First-principles data

Mn2Fe3Al4, (10-10) thin film, about 14 Å thick (on the ordered crystal's own axes), with In for the outermost Al / r2SCAN meta-GGA (remark: doubtful) / magnetic moment: 1.28 Bohr magnetons per atom
CoPt3Ni2 [Cmmm, orthorhombic], (010) face, 5.7 Å film / r2SCAN meta-GGA / magnetic moment: 0.90 Bohr magnetons per atom
AlB2-type CrB2 [P6/mmm] / DFT-LDA / magnetic moment: 0.13 Bohr magnetons per atom
ZrV2Te6 [C2/m, monoclinic], two-dimensional crystal, 1 layer / optB88-vdW (remark: doubtful: the cells may differ in a second way, such as a distortion that only some of them made, so their differences needn't come from the stated change) / magnetic moment: 0.30 Bohr magnetons per atom